Simulation summary

According to r2SCAN+rVV10, P4/mmm NbIr(101) on Fm-3m VN(100) has a work of separation (WoS) of 3.40 J/m2, a minimum interfacial distance of 2.06 Å and a ΔΦ (NbIr relative to VN) of 0.57 eV.